DFT results

compound & space group & system & method & E$_{vac}$ − E$_{F}$ [eV] \\
\hline
strontium iridium germanide (SrIr$_{2}$Ge$_{2}$) & No. 139 & (100) slab, 6.3 Å thick film & HISS & 3.94 \\